When an ordered monolayer of the amine C6H7N (R-NH2 → RNH2*, R = phenyl) on bare GeO2(110) in the rutile structure (Γ = 2.8 molecules nm⁻², 1/cell) is calculated with rev-vdW-DF2 (remark: sensitive to the slab's thickness), the mean count of surface attachment bonds is 1 per molecule and the length of the bond between the molecule's nitrogen atom and the surface germanium atom is 2.13 angstrom.

When an ordered monolayer of the phosphonic acid C12H11O3P (R-PO(OH)2 → RPO3H* + ½ H2, R = biphenyl-4-yl) on clean Pt(111) (Γ = 4.28 molecules nm⁻², 2/cell) is calculated with rev-vdW-DF2, the mean count of surface attachment bonds is 2 per molecule and the average O(molecule)–Pt(surface) bond distance is 2.17 angstrom.

When an ordered monolayer of the carboxylic acid C13H10O2 (R-COOH → RCOO* + H*, R = biphenyl-4-yl, H* on a surface anion) on bare ZnO(10-10) in the wurtzite structure (Γ = 2.39 molecules nm⁻², 2/cell) is calculated with rev-vdW-DF2, the mean count of surface attachment bonds is 2 per molecule and the average O(molecule)–Zn(surface) bond distance is 2.01 angstrom.

We ran rev-vdW-DF2 on an ordered monolayer of the thiol C6H6S (R-SH → RS* + ½ H2, R = phenyl) on clean Ir(111) (Γ = 3.93 molecules nm⁻², 2/cell) and found that its mean count of surface attachment bonds is 3 per molecule and its average S(molecule)–Ir(surface) bond distance is 2.54 angstrom.

When an ordered monolayer of the thiol C6H6S (R-SH → RS* + H*, R = phenyl, H* on a surface anion) on clean RuO2(110) (Γ = 5.1 molecules nm⁻², 2/cell) is calculated with rev-vdW-DF2 (remark: r2SCAN+rVV10's magnetism here may be an artefact; without spin, though the layer may be magnetic), the mean count of surface attachment bonds is 1 per molecule and the average S(molecule)–Ru(surface) bond distance is 2.35 angstrom.

When an ordered monolayer of the aminosilane C10H17NSi (O-H* + R-SiMe2(NMe2) → O-SiMe2R* + HNMe2, R = phenyl) on HfO2(001) (monoclinic), hydroxylated, 7.6 bridging OH·nm⁻² (Γ = 2.53 molecules nm⁻², 2/cell) is calculated with rev-vdW-DF2, the mean count of surface attachment bonds is 1 per molecule and the average Si(molecule)–O(surface) bond distance is 1.69 angstrom.

We ran rev-vdW-DF2 on an ordered monolayer of the thiol C7H8S (R-SH → RS* + ½ H2, R = benzyl) on clean NiAl(110) (Γ = 3.46 molecules nm⁻², 2/cell) and found that its mean count of surface attachment bonds is 2 per molecule, its average S(molecule)–Ni(surface) bond distance is 2.27 angstrom and its average S(molecule)–Al(surface) bond distance is 2.35 angstrom.